Computed values

Calculations on a free-standing 2D crystal of MoSe6VW (#8) (2L) with rVV10 yield a workfunction of 5.31 eV.
Calculations on a slab model of the (11-20) surface of AgInTi (thickness ≈ 9 Å, Mg substituted for the outermost Ag) with HSE12s yield a magnetization M of 0.57 Bohr magnetons per atom.